Calculated properties

According to r2SCAN+D3(BJ), neutral v_Ta (8-fold site) in Ta₅BGe₃ [P6₃/mcm] (cell size N_atoms = 36) has a N(E) within ~0.4 eV of EF of 0.375 states/eV per atom. At the GAM level, neutral v_Mn in spinel MnO₂ (cell size N_atoms = 24) (remark: not the ground state) shows a net magnetic moment of the simulation cell (spin only) of 17 μ_B and a maximum local spin moment of 3.071 μ_B. At the r2SCAN50 level, PtNi₃O₆ [R3] shows a calculated largest gap near EF of 3.556 eV, a calculated occupied-unoccupied gap of 3.556 eV and a maximum local spin moment of 1.826 μ_B. According to DFT-PBEsol, YZr₂Zn₉ [R-3m] has a min. optical phonon freq. at Γ (imag. as negative) of 93.68 cm-1. According to DFT-r2SCAN, Ti_Nb (site 1 of 2) in NbRh [P2/m] (1/12 substitution) (remark: doubtful: the cells may differ in a second way, such as a distortion that only some of them made, so their differences needn't come from the stated change) has an a-axis lattice constant of 4.744 angstrom, a b lattice parameter of 2.890 angstrom and a length of lattice vector c of 7.172 angstrom. At the DFT-PBEsol level, a film, in (101) orientation, of Ta₃WMn₂ (slab thickness ca. 12 Å, Miller indices {310} referred to the underlying cubic lattice) shows a workfunction of 4.27 eV. At the DFT-HSE06 level, neutral v_Te (site 1 of 6) in Ge₃BiGaTe₆ [Cm] (cell size N_atoms = 33) shows a N(E) within ~0.4 eV of EF of 0.274 states/eV per atom. At the PET-OMat-S (machine-learned potential) level, neutral Cᵢ in TaIr₇ [Fm-3m] (32-site supercell, μ_Ta at the Ta-rich limit) shows a formation energy E_f of 2.05 eV. According to r2SCAN+rVV10, CaZnIn [P31m] has a N(E) within ~0.4 eV of EF of 0.545 states/eV per atom. At the DFT-HSE06 level, VMo₂ [C2/m] shows a calculated energy gap of 0.00 eV. According to DFT-r2SCAN, the (11-20) surface of In2TeSe [R-3m] (8.5 Å film) has a workfunction of 4.36 eV. According to DFT-r2SCAN, a (110)-oriented TaNi₄Al₅ surface [P4/mmm] (film 4.0 angstroms in thickness) has a mean NN distance of 2.461 angstrom, a film thickness t from the outermost nuclear positions of 2.184 angstrom and a shortest interatomic contact of 2.418 angstrom. At the DFT-r2SCAN level, Ru_Ta (site 4 of 4) in BaTa₆O₁₆ [Amm2] (16.7% Ru-doped) (remark: doubtful: the moment doesn't fit the electron count, so bands are partly filled on this k-mesh) shows a net magnetic moment of the simulation cell (spin only) of 1.4 μ_B and a maximum local spin moment of 0.774 μ_B. According to PBEsol+SOC, a (100)-oriented PrCu₂Sn₂ surface [P4/nmm] (film 6.6 angstroms in thickness) has a net spin moment of 0.46 μ_B/atom. At the HISS level, Zr_Mg in MgGeP₂ [I-42d] (1/10 substitution) shows a calculated largest gap near EF of 1.110 eV, a calculated occupied-unoccupied gap of 0.721 eV, a net magnetic moment of the simulation cell (spin only) of 2 μ_B and a maximum local spin moment of 0.848 μ_B. In the lab, undoped MgGeP2 (sphalerite, F-43m) shows a band gap of 2.0 eV. At the DFT-r2SCAN level, In_Mg (13-fold site) in Mg₄Pd₅Bi₄ [R3m] (6.25% In-doped) shows a N(E) within ~0.4 eV of EF of 0.335 states/eV per atom. At the mBEEF level, neutral v_Li in LiMgFeO₃ [C2] (cell size N_atoms = 36) shows a net magnetic moment of the simulation cell (spin only) of 1 μ_B and a maximum local spin moment of 4.045 μ_B. According to DFT-r2SCAN, a (110)-oriented SrAu₂Ge₂ surface [P4/nmm] (film 4.4 angstroms in thickness) has a surface energy γ of 0.74 J/m^2. At the r2SCAN+rVV10 level, Hg substituting for Zn (8-fold site) in Sc5CoZn4 [P4/mmm] (1 in 16) (remark: doubtful) shows a net magnetic moment of the simulation cell (spin only) of 2.098 μ_B. At the DFT-PBEsol level, Au_Ag in SrAg₂Al₅ [Immm] (1/8 substitution) shows a N(E) within ~0.4 eV of EF of 0.296 states/eV per atom. According to DFT-PBEsol, a (100)-oriented MoGeSi surface [P4/nmm] (film 8.5 angstroms in thickness) has a surface energy γ of 2.25 J/m^2. At the DFT-r2SCAN level, a (001)-oriented K₂HgCl₄ surface [C2/m] (film 20.6 angstroms in thickness) shows an electron affinity of 3.02 eV. According to DFT-HSE06, LiCu₃ [R-3m] has a calculated energy gap of 0.00 eV. According to DFT-PBEsol, NaBaSr₃Ta₃O₁₂ [R-3m] has a formation enthalpy of -2.94 eV per atom. At the HSE06+D3 level, a neutral Br vacancy in HgC4N2H4Br2 [C2/m] (26-atom cell) shows a mean outward displacement of first-shell atoms from the defect site of -0.031 angstrom and a maximum host-atom displacement of 0.499 angstrom. At the MS-PBEl level, a (100)-oriented Ca₂Pd₃Sb₂ surface [C2/m] (film 14.9 angstroms in thickness) shows a workfunction of 3.49 eV. According to MS1, the (110) surface of CsBr2 [I4/mmm] (6.9 Å film) has an ionization energy of 5.79 eV. According to DFT-r2SCAN, a (010)-oriented Cd₂HgTe₃ surface [Cc] (film 6.9 angstroms in thickness) has a surface energy γ of 0.23 J/m^2. At the DFT-PBEsol level, As substituting for Ge in Zr4NiGe [I422] (1 in 4) shows a N(E) within ~0.4 eV of EF of 1.072 states/eV per atom. According to DFT-r2SCAN, a (001)-oriented Hf₄TiN₅ surface [I4/m] (film 8.9 angstroms in thickness) has a mean NN distance of 2.129 angstrom, a film thickness t from the outermost nuclear positions of 6.840 angstrom and a shortest interatomic contact of 1.995 angstrom. According to DFT-PBEsol, a (11-20)-oriented CdHg₂ZnS₄ surface [P3m1] (film 6.1 angstroms in thickness) has an electron affinity of 4.34 eV. According to DFT-r2SCAN, a (001)-oriented Ca₂GeS₄ surface [Fddd] (film 11.3 angstroms in thickness) has a calculated smallest valence-to-conduction band gap at the same k-point of 2.553 eV.